DFT results

Crystal & Case & Theory & Remark & Result \\
\hline
amorphous InGaO_x (In/Ga = 2/1) & In atom (bonded to 5 O; 3.63 Å from the defect) at an O vacancy (charge +2; the missing O was bonded to 2 In and 1 Ga; nearest metals Ga at 1.8 Å, In at 2.5 Å, In at 2.6 Å, In at 2.9 Å and In at 3.4 Å) & r2SCAN & such values missed their lab check, which had only other elements; a learned potential made the glass; includes a lasting rearrangement of the glass & quadrupole coupling C_Q of ¹¹⁵In 268 MHz; field-gradient asymmetry η 0.39 \\
amorphous InGaZnO4 of low density (5.53 g/cm³) & In atom (bonded to 6 O at 2.08 to 2.28 Å), defect-free, quenched sample 2 & LAK on r²SCAN geometries & such values missed their lab check, which had only other elements; a learned potential made the glass; the sign means little, as η is near 1 & quadrupole coupling C_Q of ¹¹⁵In -155 MHz \\
amorphous 3:1:2 indium-gallium-zinc oxide & In atom (bonded to 5 O at 2.09 to 2.34 Å), sample 5, generated by quenching, no defect introduced & r2SCAN & such values missed their lab check, which had only other elements; a learned potential made the glass; the sign means little, as η is near 1 & quadrupole coupling C_Q of ¹¹⁵In 172 MHz; field-gradient asymmetry η 0.90 \\
amorphous 1:2:1 indium-gallium-zinc oxide & In atom (neighbours O at 2.06, 2.12, 2.18, 2.31 and 2.63 Å; H at 1.76 Å; nearest metal Ga at 3.12 Å; 1.76 Å from the defect) at an O vacancy holding two H (charge +2; as one H on metal and a hydroxyl; the missing O was bonded to 2 In, 1 Ga and 1 Zn; nearest metals Zn at 2.0 Å, Ga at 2.1 Å, In at 2.5 Å, In at 2.9 Å and Ga at 3.2 Å) & HSE06 on r²SCAN geometries & such values missed their lab check, which had only other elements; a learned potential made the glass & quadrupole coupling C_Q of ¹¹⁵In -362 MHz; field-gradient asymmetry η 0.49 \\
amorphous 2:1:1 indium-gallium-zinc oxide & In atom (bonded to 7 O at 2.14 to 2.61 Å), sample 2, generated by quenching, no defect introduced & LAK on r²SCAN geometries & such values missed their lab check, which had only other elements; a learned potential made the glass & quadrupole coupling C_Q of ¹¹⁵In -120 MHz \\
amorphous InGaO_x (In/Ga = 3/1) & In atom (bonded to 6 O; 3.50 Å from the defect) (the lower in coupling of 2 such) at an O vacancy holding two H (charge +2; as one H on metal and a hydroxyl; the missing O was bonded to 1 In and 2 Ga; nearest metals Ga at 1.7 Å, Ga at 2.2 Å, In at 2.4 Å, In at 3.2 Å and Ga at 3.4 Å) & HSE06 on r²SCAN geometries & such values missed their lab check, which had only other elements; a learned potential made the glass; includes a lasting rearrangement of the glass & quadrupole coupling C_Q of ¹¹⁵In 253 MHz \\
amorphous 3:1:1 indium-gallium-zinc oxide & In atom (bonded to 6 O; to 5 O without the defect; 2.65 Å from the defect) at interstitial H (charge -1; as a hydroxyl; nearest metals Zn at 2.5 Å, Ga at 2.5 Å, Zn at 2.5 Å, In at 2.6 Å and In at 2.8 Å) & HSE06 on r²SCAN geometries & such values missed their lab check, which had only other elements; a learned potential made the glass; it may ionize in a larger cell; metals trap two of the electrons, and in HSE06 such forms are almost never as stable as charge +1; includes a lasting rearrangement of the glass; the sign means little, as η is near 1 & quadrupole coupling C_Q of ¹¹⁵In -199 MHz \\
amorphous InZnO_x (In/Zn = 1/5) & In atom (bonded to 5 O at 2.04 to 2.60 Å), sample 1, generated by quenching, no defect introduced & HSE06 on r²SCAN geometries & such values missed their lab check, which had only other elements; a learned potential made the glass & quadrupole coupling C_Q of ¹¹⁵In 298 MHz \\
amorphous 1:3:6 indium-gallium-zinc oxide & In atom (bonded to 6 O at 2.13 to 2.30 Å), sample 4, generated by quenching, no defect introduced & LAK on r²SCAN geometries & such values missed their lab check, which had only other elements; a learned potential made the glass & quadrupole coupling C_Q of ¹¹⁵In 180 MHz \\
amorphous InGaO_x (In/Ga = 1/2) & In atom (bonded to 5 O at 2.07 to 2.25 Å), sample 2, generated by quenching, no defect introduced & r²SCAN with semicore states & such values missed their lab check, which had only other elements; a learned potential made the glass & quadrupole coupling C_Q of ¹¹⁵In -295 MHz \\
amorphous In2O3 & In atom (bonded to 6 O; 3.29 Å from the defect) at an O vacancy holding one H (charge +1; as H on metal; the missing O was bonded to 3 In; nearest metals In at 2.3 Å, In at 2.7 Å, In at 2.8 Å, In at 2.8 Å and In at 3.6 Å) & HSE06 on r²SCAN geometries & such values missed their lab check, which had only other elements; a learned potential made the glass; the sign means little, as η is near 1 & quadrupole coupling C_Q of ¹¹⁵In 131 MHz \\
amorphous 10:1:1 indium-gallium-zinc oxide & In atom (bonded to 5 O; to 6 O without the defect; 1.91 Å from the defect) at an O vacancy holding one H (charge -1; as H on metal; the missing O was bonded to 4 In; nearest metals In at 1.7 Å, In at 1.9 Å, In at 2.2 Å, In at 3.1 Å and In at 3.7 Å) & HSE06 on r²SCAN geometries & such values missed their lab check, which had only other elements; a learned potential made the glass; it may ionize in a larger cell; metals trap two of the electrons, and in HSE06 such forms are almost never as stable as charge +1 & quadrupole coupling C_Q of ¹¹⁵In -259 MHz \\
amorphous 4:1:1 indium-gallium-zinc oxide & In atom (bonded to 6 O; 2.74 Å from the defect) at an O vacancy holding two H (charge +2; as one H on metal and a hydroxyl; the missing O was bonded to 3 In and 1 Zn; nearest metals Zn at 1.9 Å, In at 2.1 Å, In at 2.2 Å, In at 2.4 Å and In at 3.6 Å) & LAK on r²SCAN geometries & such values missed their lab check, which had only other elements; a learned potential made the glass & quadrupole coupling C_Q of ¹¹⁵In 134 MHz \\
amorphous 2:2:1 indium-gallium-zinc oxide & In atom (bonded to 6 O at 2.10 to 2.50 Å), sample 3, generated by quenching, no defect introduced & LAK on r²SCAN geometries & such values missed their lab check, which had only other elements; a learned potential made the glass & quadrupole coupling C_Q of ¹¹⁵In -252 MHz \\
amorphous InZnO_x (In/Zn = 1/1) & In atom (bonded to 6 O; 3.00 Å from the defect) at interstitial H (charge -1; as a hydroxyl; nearest metals Zn at 2.4 Å, Zn at 2.4 Å, Zn at 2.5 Å, In at 2.7 Å and In at 3.0 Å) & LAK on r²SCAN geometries & such values missed their lab check, which had only other elements; a learned potential made the glass; it may ionize in a larger cell; metals trap two of the electrons, and in HSE06 such forms are almost never as stable as charge +1 & quadrupole coupling C_Q of ¹¹⁵In -315 MHz \\
amorphous 4:2:3 indium-gallium-zinc oxide & In atom (bonded to 4 O; 3.34 Å from the defect) at an O vacancy (charge +2; the missing O was bonded to 2 In and 2 Zn; nearest metals Zn at 2.3 Å, In at 2.5 Å, Zn at 2.6 Å, In at 3.1 Å and In at 3.3 Å) & r2SCAN & such values missed their lab check, which had only other elements; a learned potential made the glass & quadrupole coupling C_Q of ¹¹⁵In -337 MHz; field-gradient asymmetry η 0.65 \\
amorphous 1:4:1 indium-gallium-zinc oxide & In atom (with a share of the trapped electrons; neighbours O at 2.09, 2.14, 2.24, 2.31 and 2.59 Å; nearest metal In at 2.82 Å; 3.92 Å from the defect) at interstitial H (charge -1; as a hydroxyl; nearest metals Ga at 2.4 Å, Ga at 2.5 Å, In at 2.6 Å, Ga at 2.7 Å and In at 2.9 Å) & HSE06 on r²SCAN geometries & such values missed their lab check, which had only other elements; a learned potential made the glass; metals trap two of the electrons, and in HSE06 such forms are almost never as stable as charge +1; includes a lasting rearrangement of the glass; the sign means little, as η is near 1 & quadrupole coupling C_Q of ¹¹⁵In 182 MHz; field-gradient asymmetry η 0.91 \\
amorphous InZnO_x (In/Zn = 1/2) & In atom (bonded to 6 O at 2.18 to 2.38 Å), sample 1, generated by quenching, no defect introduced & HSE06 on r²SCAN geometries & such values missed their lab check, which had only other elements; a learned potential made the glass & quadrupole coupling C_Q of ¹¹⁵In 94 MHz \\
amorphous 5:1:3 indium-gallium-zinc oxide & In atom (bonded to 6 O at 2.11 to 2.37 Å), sample 1, generated by quenching, no defect introduced & r²SCAN with semicore states & such values missed their lab check, which had only other elements; a learned potential made the glass & quadrupole coupling C_Q of ¹¹⁵In 253 MHz \\
amorphous In-Zn oxide (In:Zn = 2:1) & In atom (bonded to 5 O; to 6 O without the defect; 2.10 Å from the defect) at an O vacancy holding one H (charge -1; as H on metal; the missing O was bonded to 3 In; nearest metals In at 1.5 Å, In at 2.1 Å, In at 2.4 Å, Zn at 2.4 Å and In at 3.6 Å) & LAK on r²SCAN geometries & such values missed their lab check, which had only other elements; a learned potential made the glass; it may ionize in a larger cell; metals trap two of the electrons, and in HSE06 such forms are almost never as stable as charge +1; includes a lasting rearrangement of the glass & quadrupole coupling C_Q of ¹¹⁵In -270 MHz \\
amorphous InZnO_x (In/Zn = 1/3) & In atom (bonded to 6 O at 2.10 to 2.63 Å), sample 3, generated by quenching, no defect introduced & r2SCAN & such values missed their lab check, which had only other elements; a learned potential made the glass & quadrupole coupling C_Q of ¹¹⁵In 235 MHz; field-gradient asymmetry η 0.70 \\
amorphous 2:1:2 indium-gallium-zinc oxide & In atom (bonded to 5 O; 3.47 Å from the defect) at an O vacancy (charge +2; the missing O was bonded to 2 In, 1 Ga and 1 Zn; nearest metals Zn at 2.0 Å, Ga at 2.4 Å, In at 2.4 Å, In at 2.4 Å and Zn at 3.2 Å) & LAK on r²SCAN geometries & such values missed their lab check, which had only other elements; a learned potential made the glass; includes a lasting rearrangement of the glass & quadrupole coupling C_Q of ¹¹⁵In 389 MHz \\
amorphous In-Ga-Zn oxide (In:Ga:Zn = 1:1:2) & In atom (bonded to 6 O at 2.09 to 2.31 Å), defect-free, quenched sample 3 & r2SCAN & such values missed their lab check, which had only other elements; a learned potential made the glass & quadrupole coupling C_Q of ¹¹⁵In -204 MHz; field-gradient asymmetry η 0.78 \\